Simulation summary

r2SCAN run on ordered Cs0.5Rb0.5Te (P4/mmm, #123) finished: average volume per atom = 43.7 Å³ per atom
r2SCAN run on CuEuSb (P63/mmc, #194) finished: elastic shear modulus = 37.4 GPa, Young's modulus of elasticity = 92 GPa